Simulation summary

## IrMo (space group R-3m, #166), (10-10) slab, film 6.3 angstroms in thickness
revPBE results
density of states within about 0.2 eV of the Fermi energy: 1.053 states/eV per atom

## ordered Ga0.5Al0.5As0.5Sb0.5 (space group R3m, #160), (11-20) slab, film 8.4 angstroms in thickness
DFT-LDA results
surface energy γ: 0.72 J/m²

## LuScNi2Sb2 (space group R3m)
DFT (PBEsol) results
remark: doubtful: the gap is so narrow that the bands may be inverted
conduction-band effective mass: 0.75 m_0

## RuNi (space group P4/mmm, #123), (110) slab, film 9.0 angstroms in thickness
r2SCAN meta-GGA results
work function: 4.85 eV